Computed values

PBE+D3(BJ) run on ordered Sn0.5Si0.5C (P3m1), V_Sn[0] center (site 1 of 3), 36-atom supercell (remark: doubtful: the moment doesn't fit the electron count, so bands are partly filled on this k-mesh) finished: net magnetic moment of the simulation cell (spin only) = 2.249 μ_B, largest atomic spin magnetic moment = 0.328 μ_B